Computed values

Si₃H₈* → SiH₃SiHSiH₃* + H*, Co/Si-terminated CoSi(100), 3.2 Me-amd nm⁻² precoverage (1.56 nm² cell, Me-amd: N,N'-dimethylacetamidinate) was studied in optB88-vdW//rev-vdW-DF2 (remark: the same calculation in rev-vdW-DF2 missed its lab check on clean surfaces' barriers; the layer has a lower arrangement that the search missed; the barrier may be far too high, as the path may not begin at the reactant's lowest pose; the clean surface's cell may differ in width; the clean surface's value is doubtful), where its ΔEa,app (covered − clean), with gas-phase reference states equals 3.56 eV. Within rev-vdW-DF2, SiHCl₃* → SiCl₃* + H* on the Si-terminated tetragonal MoSi₂(112) surface with 8.1 CO/nm² preadsorbed (lateral cell area: 1.24 nm²) (remark: this method missed its lab check on clean surfaces' barriers; the layer has a lower arrangement that the search missed; the surface itself rearranges; counts from the reactant's rearranged layer; the top may be too high, as its layer is in a higher form than the reactant's; may include a further rebuilding of the surface; only an estimate, as no saddle converged) is found to have a ΔEa,app (covered − clean), with gas-phase reference states of 0.14 eV. Within RPBE//rev-vdW-DF2, the reaction Rh(acac)3* → Rh(acac)2* + acac* on Rh(211) precovered with 5.6 O per nm² (1.78 nm² cell, acac: acetylacetonate) (remark: DFT didn't follow the whole path; the clean surface's value is doubtful; it binds differently on the clean surface) is found to have a ΔEa,app (covered − clean), with gas-phase reference states of 0.36 eV. the reaction Ru(Me-amd)2(CO)2* → Ru(Me-amd)2(CO)* + CO* on Ru(0001) precovered with 3.8 NH per nm² (1.59 nm² cell, Me-amd: N,N'-dimethylacetamidinate) was studied in rev-vdW-DF2 (remark: this method missed its lab check on clean surfaces' barriers; the clean surface was searched harder than the layer; it binds differently on the clean surface), where its ΔEa,app (covered − clean), with gas-phase reference states equals 1.09 eV. the elementary step CH₃CH(CH₃)OH* → CH₃CH(CH₃)O* + H* on CH₂CHCHCH₂-covered Mo(110) with 1.8 preadsorbed CH₂CHCHCH₂ per nm² (lateral cell area: 1.12 nm²) was studied in RPBE//rev-vdW-DF2 (remark: the layer has a lower arrangement that the search missed), where its ΔEa,app (covered − clean), with gas-phase reference states equals 0.30 eV. the reaction Ir(cod)(Cp)* → Ir(Cp)* + cod* on Ir(211) precovered with 7.7 NH per nm² (1.82 nm² cell, cod: 1,5-cyclooctadiene) was studied in RPBE//rev-vdW-DF2 (remark: the clean surface was searched harder than the layer; DFT didn't follow the whole path; the clean surface's value is doubtful; it binds differently on the clean surface), where its ΔEa,app (covered − clean), with gas-phase reference states equals -1.03 eV. Within optB88-vdW//rev-vdW-DF2, the reaction Ru(chd)(CO)3* → Ru(chd)(CO)2* + CO* on Al-terminated RuAl(100) precovered with 22.3 Ru per nm² (1.61 nm² cell, chd: 1,3-cyclohexadiene) (remark: the same calculation in rev-vdW-DF2 missed its lab check on clean surfaces' barriers; the barrier may be too high, as the path starts above the reactants' lowest state; the search may have missed a lower arrangement of the layer; it binds differently on the clean surface) is found to have a ΔEa,app (covered − clean), with gas-phase reference states of -3.66 eV. bond scission SiH₃Cl* → SiH₂Cl* + H* on Ru/Si-terminated CsCl-structure RuSi(110) bearing 2.1 coadsorbed trimethylenemethane per nm² (0.97 nm² cell, tmm: trimethylenemethane) was studied in optB88-vdW//rev-vdW-DF2 (remark: the same calculation in rev-vdW-DF2 missed its lab check on clean surfaces' barriers; the clean surface's value is doubtful), where its ΔEa,app (covered − clean), with gas-phase reference states equals -0.16 eV. the reaction Ni(CH2CHCH2)(Cp)* → Ni(CH2CHCH)(Cp)* + H* on Al/Ni-terminated NiAl(110) precovered with 12.8 Al per nm² (0.94 nm² cell) was studied in optB88-vdW//rev-vdW-DF2 (remark: the same calculation in rev-vdW-DF2 missed its lab check on clean surfaces' barriers; the surface itself rearranges; the clean surface was searched harder than the layer; it binds differently on the clean surface), where its ΔEa,app (covered − clean), with gas-phase reference states equals -1.47 eV. the splitting of surface-bound MoOCl₄ into adsorbed MoOCl₃ and one chlorine adatom on the silicon-terminated (110) face of Mo₃Si precovered with 14.8 oxygen atoms per square nanometer (lateral cell area: 1.35 nm²) was studied in optB88-vdW//rev-vdW-DF2 (remark: the same calculation in rev-vdW-DF2 missed its lab check on clean surfaces' barriers; the layer has a lower arrangement that the search missed; the surface itself rearranges; the layer rearranges into a higher form than its reference, and a lower one may exist; it binds differently on the clean surface), where its ΔEa,app (covered − clean), with gas-phase reference states equals 3.27 eV. Within optB88-vdW//rev-vdW-DF2, the surface reaction AlH(CH₃)₂(ads) → Al(CH₃)₂(ads) + H(ads) on Al/Ir-terminated IrAl(110) initially covered with CH₂CHCH₂ at 2.9 per nm² (lateral cell area: 1.02 nm²) (remark: the same calculation in rev-vdW-DF2 missed its lab check on clean surfaces' barriers; an earlier saddle may be higher; the clean surface's value is doubtful) is found to have a ΔEa,app (covered − clean), with gas-phase reference states of 0.85 eV. Within r²SCAN+rVV10//rev-vdW-DF2, the PtF₆* → PtF₅* + F* elementary reaction on Si-terminated PtSi ((011) facet, axes b < a < c) with an H precoverage of 2.5 per nm² (lateral cell area: 1.58 nm²) (remark: the same calculation in rev-vdW-DF2 missed its lab check on clean surfaces' barriers; the clean surface's value is doubtful; further bonds break past the saddle) is found to have a ΔEa,app (covered − clean), with gas-phase reference states of -0.04 eV. AlH(CH₃)₂* → Al(CH₃)₂* + H* on Al-terminated θ-CuAl₂(001) with 6.8 I/nm² preadsorbed (lateral cell area: 1.46 nm²) was studied in rev-vdW-DF2 (remark: this method missed its lab check on clean surfaces' barriers; the surface itself rearranges; the layer rearranges into a higher form than its reference, and a lower one may exist; it binds differently on the clean surface), where its ΔEa,app (covered − clean), with gas-phase reference states equals 0.70 eV. Within rev-vdW-DF2, the reaction Ni(CH2CHCH2)(Cp)* → Ni(Cp)* + CH2CHCH2* on Ni/Si-terminated NiSi(111) precovered with 1.9 (Cp) per nm² (1.54 nm² cell) (remark: this method missed its lab check on clean surfaces' barriers; the clean surface was searched harder than the layer; DFT didn't follow the whole path; the clean surface's cell may differ in width; it binds differently on the clean surface) is found to have a ΔEa,app (covered − clean), with gas-phase reference states of -0.24 eV.